DFT results

| crystal | space group | case | theory | result |
|---|---|---|---|---|
| HfZrN2 | P-3m1 | Mo-for-Hf substitution, 1 in 8 | PBEsol | N(E) within ~0.4 eV of EF 0.295 states/eV per atom |
| 6R-CaSi2 | R-3m | Ga substituting for Si (site 1 of 2), 1 in 16 | RPBE | N(E) within ~0.4 eV of EF 0.169 states/eV per atom |
| W4GeSi7 | Amm2 | In-for-Si substitution (site 1 of 5), 1 in 21 | optB88-vdW | N(E) within ~0.4 eV of EF 0.194 states/eV per atom |
| Hf2Ge | I4/mcm | Zr-for-Hf substitution, 6.25% Zr | PBE | N(E) within ~0.4 eV of EF 0.437 states/eV per atom |
| PtNiAl2 | Pmn21 | - | PBE | N(E) within ~0.4 eV of EF 0.363 states/eV per atom |
| anyuiite (AuPb2) | - | - | PBE | N(E) within ~0.4 eV of EF 0.402 states/eV per atom |
| MnFe2Co2Ni7 | P2/m | - | r2SCAN | N(E) within ~0.4 eV of EF 0.576 states/eV per atom; spin polarization around the Fermi energy -46.75 %; maximum atom-resolved spin moment 3.446 μ_B; alloy formation enthalpy from the P2/m parent compounds Mn3Co2Ni7 and Fe3Co2Ni7 1.909 meV/atom |
| A15 Ti3Ir | - | neutral Ir on the Ti site, 32-atom cell | r2SCAN | N(E) within ~0.4 eV of EF 1.114 states/eV per atom |